DFT results

Task: estimate the SCAN result for Ge1 Hf2 O8 Sn1 (Cmmm).
Answer: electron effective mass m* 0.36 m₀

Task: estimate the PBEsol result for BaTe3 (P-421m) (+1.2% uniaxial strain along [100]).
Answer: strain energy per atom 0.422 meV/atom and uniaxial stress (+ tensile, − compressive) 0.339 GPa

Q: What does PBE give for Ge1 Si1 (R3̄m) (+1% biaxial strain in the (10-10) plane)?
A: The lattice parameter a is 3.963 angstrom, the c is 19.65 angstrom, the D_calc is 3.727 g cm⁻³, the average nearest-neighbor distance ⟨d_NN⟩ is 2.430 angstrom, the shortest Ge–neighbor distance in the first coordination shell is 2.450 angstrom and the maximum first-shell bond length around germanium is 2.466 angstrom.

Task: estimate the GFN1-xTB (tight binding) result for Mo3 S4 Se4 W1 (Pm) (remark: doubtful: it relaxed to a cell whose proportions differ from the given one's by over 8%).
Answer: direction-averaged hole mass m_h (harmonic mean) 0.980 m₀

Q: What does PBE0 give for Ga7P6As (Cm)?
A: The theoretical energy band gap is 2.88 eV.

Q: What does PBEsol give for Hg1 Mg3 S3 Se1 (Pm)?
A: The ⟨d⟩ from the Mg site to its 4 NNs is 2.477 angstrom.

Q: What does LDA give for Ge2 Si1 Sn1 (P3m1) (+3% uniaxial strain along [11-20], other dimensions held)?
A: The average nearest-neighbor distance ⟨d_NN⟩ is 2.469 angstrom, the shortest Si–neighbor distance in the first coordination shell is 2.412 angstrom and the maximum first-shell bond length around silicon is 2.564 angstrom.

Task: estimate the SevenNet-0 (machine-learned potential) result for the zirconium hafnium oxide Zr₂HfO₆ (Immm).
Answer: heat of formation -3.38 eV atom⁻¹